Computed values

r2SCANh predicts that tetragonal barium titanium tin oxide BaTiSn2O6 [No. 99] (in the BaZrSn2O6 lattice) has a calculated band gap of 2.82 eV.
GLLB-SC gives tetragonal barium copper oxide BaCu2O2 [No. 141] (in the SrCu2O2 lattice) a calculated band gap of 3.69 eV.
r2SCAN meta-GGA gives WRu3CoSi5 [P4mm] a calculated band gap of 0.00 eV.
HSE06 hybrid DFT predicts that orthorhombic ordered MgSn0.5Si0.5N2 [No. 40] has a calculated band gap of 2.17 eV.